| Compound | Space group | System | Functional | Remark | Highest phonon wavenumber at q = 0 (without LO–TO splitting) [cm⁻¹] |
|---|---|---|---|---|---|
| CdZnSeTe | I212121 | at 8 GPa | PBE0-1/3 | without LO-TO splitting | 251 |
| cubic ZnScCd₂ | F-43m | - | PET-OMat-S (machine-learned potential) | without LO-TO splitting | 189 |